Calculated properties

Within r²SCAN+D4, ScOI (C2/m, no. 12) is found to have a theoretical density of 4.61 g/cm³ and a formation energy with respect to competing phases of -18 meV atom⁻¹. YAsTe (I4/mmm) was studied in r²SCAN+rVV10, from the Fermi surface, where its direction-averaged plasma frequency equals 4.46 eV. Th2N2S (P-3m1) was studied in a calculation of effective masses (r²SCAN on HSE06's structure, without spin-orbit coupling), where its average effective mass of holes equals 0.98 m₀, its m*_DOS,e equals 0.71 m₀, its electron effective mass in the lightest direction equals 0.65 m₀, its effective electron mass mn* in the direction of largest mass equals 0.98 m₀, its energy of the next band above the CBM at the same k-point, relative to the CBM equals 1.67 eV and its density of states effective mass of holes mdh equals 2.68 m₀. chalcopyrite MgSiP2 was studied in r²SCAN with independent particles and HSE06's gap, where absorption reaches 1 per μm (remark: 0.84 eV above the gap), where its threshold energy hν for an absorption coefficient of 1 per micron equals 2.84 eV. LuSc5Rh4 (P4/mmm, no. 123) was studied in r2SCAN (remark: the magnetic order is undecided), where its net magnetization equals 0.00 μB per atom. CaNi4B (P6/mmm, no. 191) was studied in r²SCAN, for the best-conducting or the mean polarisation, where its lowest plasmon energy ħω_p (highest-conductivity or averaged polarization) equals 13.28 eV. Within r2SCAN, LuYBi2O6 (R3, no. 146) is found to have a net magnetization of 0.00 μB per atom. SnPO3F (P1, no. 1) was studied in r2SCAN, where its electronic part of the relative permittivity (εel) equals 2.75, its lowest zone-center optical phonon frequency equals 34 cm^-1, its maximum zone-center phonon frequency with LO-TO splitting equals 1219 cm^-1 and its average frequency ω_avg of the polar lattice vibrations equals 107 cm^-1. Rb4OBr2 (I4/mmm, no. 139) was studied in r2SCAN, where its calculated band gap Eg equals 0.87 eV. ScPtAl (Pnma) (wavelength: 633, thickness: 10) was studied in PBE, where its minimum plasma energy over polarizations equals 2.71 eV, its reflectivity R(λ = 633 nm) equals 53 %, its plasmonic quality factor −ε1/ε2 at 633 nm equals 0.00, its CIE L* equals 78, its a* value equals 0.00 and its CIELAB b* equals 4. Li2FeGaTe4 (P-4m2, no. 115) was studied in r²SCAN+rVV10, where its m*_DOS,e equals 4.69 m₀, its electron effective mass in the lightest direction equals 2.82 m₀, its energy of the next band above the CBM at the same k-point, relative to the CBM equals 0.20 eV, its density of states effective mass of holes mdh equals 5.03 m₀, its minimum eigenvalue of the hole effective-mass tensor equals 1.32 m₀ and its mh* along the heaviest direction equals 12.28 m₀. LiCa2PtN2 (Pmmm, no. 47) was studied in r²SCAN+rVV10, where its atomic volume equals 16.1 Å³ per atom. Within r²SCAN+rVV10, CaThP2 (R-3m, no. 166) is found to have an εs of 27.2. CsBi2ClF6 (Cmcm, no. 63) was studied in r²SCAN+rVV10, where its lowest zone-center optical phonon frequency equals 14 cm^-1, its maximum zone-center phonon frequency with LO-TO splitting equals 495 cm^-1 and its average frequency ω_avg of the polar lattice vibrations equals 83 cm^-1. Within r2SCAN, K3Si3B2O10Cl (P21212) is found to have a theoretical density of 2.70 g/cm³, a formation energy with respect to competing phases of 10 meV atom⁻¹ and a crystal binding energy relative to isolated atoms of 5.82 eV per atom. Within HSE06, La4O5Te (P-3m1, no. 164) is found to have an εs of 22.9. Within r2SCAN, Hf2NiRh5 (P4/mmm, no. 123) is found to have a ΔEf of -0.74 eV per atom. Within HSE06, Na6OS2 (P-62m, no. 189) is found to have a calculated smallest direct band-gap energy Eg,dir of 2.54 eV. M'-LuTaO4 (P2/c, no. 13) was studied in HSE06, where its calculated band gap Eg equals 5.75 eV. Within BSE on r²SCAN, Be(OH)2 (P2_12_12_1, no. 19) is found to have a X-ray linear dichroism (XLD) at the beryllium K edge of 3.4 Mb and a BSE core-exciton binding energy of the first Be K-edge peak of -0.9 eV. Within HSE06+D3, ZrTe3Cl6 (P2, no. 3) is found to have an atomic volume of 28.8 Å³ per atom. La6MoO12 (R-3, no. 148) was studied in HSE06, where its calculated band gap Eg equals 3.72 eV. Within isotropic Eliashberg theory in PBEsol, LaRh2P2 (P4/nmm, no. 129) is found to have a superconducting transition temperature from isotropic Eliashberg theory of 2.9 K. Within r2SCAN, TiNb2 (I4/mmm, no. 139) is found to have a ΔEf of 0.06 eV per atom.